[r2SCAN] MoSi4C5 (space group P3m1), neutral C vacancy (site 5 of 5), 40-atom cell, from the pure elements: defect formation enthalpy ΔHf = 0.90 eV
[PBE+D3(BJ)] K4HgP2 (space group R-3m, no. 166), neutral P_Hg, relative to the pure elements, supercell of 28 atoms (remark: doubtful: it includes the strain energy of another functional's geometry): defect formation enthalpy ΔHf = 0.63 eV
[PET-OMat-S (machine-learned potential)] GeSi5N8 (space group R-3m, no. 166), neutral N_i, relative to the pure elements, supercell of 28 atoms: defect formation enthalpy ΔHf = 5.20 eV
[PBEsol] CuO (space group P42/mmc, no. 131), neutral V_Cu, 32-atom supercell, O-rich conditions: defect formation enthalpy ΔHf = 0.27 eV
[LDA] fcc Rh, neutral O_i, relative to the pure elements, supercell of 27 atoms (remark: doubtful: it includes the strain energy of another functional's geometry): defect formation enthalpy ΔHf = 0.03 eV
[MACE-MPA-0 (machine-learned potential)] CoAgAl2 (space group P4/mmm, no. 123), neutral Co_Ag, (001) biaxial strain ε = -2.4% (indexed on the ordered crystal's axes), 32 atoms per cell, elemental reference states: defect formation enthalpy ΔHf = -0.13 eV
[PET-OMat-S (machine-learned potential)] IrCoNiAl3 (space group P4mm, no. 99), neutral V_Co, relative to the pure elements, supercell of 24 atoms: defect formation enthalpy ΔHf = 1.20 eV
[MACE-MPA-0+D3(BJ) (machine-learned potential)] Ga3Te2Se, neutral Ga_Te (site 1 of 4) in a sheet, relative to the pure elements, supercell of 36 atoms: defect formation enthalpy ΔHf = 1.76 eV
[PET-OMat-S (machine-learned potential)] MnFe3 (space group P4/mmm, no. 123), neutral V_Fe (next to 4 Fe and 4 Mn), 32-atom supercell, Fe-rich conditions: defect formation enthalpy ΔHf = 1.96 eV
[PBE] B2NP (space group R3m, no. 160), neutral V_N, relative to the pure elements, supercell of 28 atoms (remark: doubtful: it includes the strain energy of another functional's geometry): defect formation enthalpy ΔHf = 1.90 eV
[PBE] BaSrMgWO6 (space group F-43m), neutral Sr vacancy, 40-atom cell, from the pure elements: defect formation enthalpy ΔHf = 8.17 eV
[LDA] ZrTiN (space group Pmn21, no. 31), neutral V_Ti, relative to the pure elements, supercell of 24 atoms: defect formation enthalpy ΔHf = 4.11 eV
[SCAN] Al4P3As (space group Amm2, no. 38), neutral P_As, in-plane strain: -1.2% biaxial, plane: (001), cell size: 32 atoms, μi = μi(pure element) (remark: doubtful: it includes the strain energy of another functional's geometry): defect formation enthalpy ΔHf = -0.41 eV
[r2SCAN] MgRuN2 (space group R3m, no. 160), neutral V_N (next to 1 Mg and 3 Ru), relative to the pure elements, supercell of 28 atoms: defect formation enthalpy ΔHf = 0.68 eV
[RPBE] Ga2AlAs3 (space group Pm, no. 6), neutral V_Al (site 2 of 2), relative to the pure elements, supercell of 24 atoms (remark: doubtful: it includes the strain energy of another functional's geometry): defect formation enthalpy ΔHf = 3.25 eV
[r2SCAN] TiTa3Al2C2 (space group P3m1), neutral Ta vacancy (site 2 of 3), 32-atom cell, from the pure elements (remark: doubtful): defect formation enthalpy ΔHf = 3.72 eV
[r2SCAN] Rb2PdAgF6 (space group I4/mmm), neutral F vacancy, 30-atom cell, from the pure elements (remark: doubtful: this method may have relaxed the cell to another structure than the given one): defect formation enthalpy ΔHf = 2.75 eV
[optB88-vdW] Nb2S3Se (space group P-6m2, no. 187), neutral V_Nb (site 1 of 3), relative to the pure elements, supercell of 36 atoms (remark: doubtful: it includes the strain energy of another functional's geometry): defect formation enthalpy ΔHf = 3.93 eV
[PBEsol] Mg2Zn3S5 (space group Cm, no. 8), neutral V_Zn (site 2 of 3), relative to the pure elements, supercell of 30 atoms (remark: doubtful): defect formation enthalpy ΔHf = 4.45 eV
[PBE] ScYSi2O7 (space group C2, no. 5), neutral V_Si, relative to the pure elements, supercell of 33 atoms: defect formation enthalpy ΔHf = 15.02 eV
[PBEsol] TiNbW2Al12 (space group I4/mmm, no. 139), neutral Ti_W, relative to the pure elements, supercell of 32 atoms: defect formation enthalpy ΔHf = -1.32 eV
[PBE+D3] SnSi5C6 (space group R3, no. 146), neutral V_C (site 3 of 4), relative to the pure elements, supercell of 24 atoms (remark: doubtful: it includes the strain energy of another functional's geometry): defect formation enthalpy ΔHf = 4.87 eV
[PBE+D3(BJ)] SnSiGeO6 (space group P1, no. 1), neutral V_O (site 1 of 6), relative to the pure elements, supercell of 27 atoms (remark: doubtful: it includes the strain energy of another functional's geometry): defect formation enthalpy ΔHf = 3.37 eV
[LDA] rhombohedral AgBiSe2 (space group R-3m, no. 166), neutral V_Bi, relative to the pure elements, supercell of 28 atoms (remark: doubtful: it includes the strain energy of another functional's geometry): defect formation enthalpy ΔHf = 1.41 eV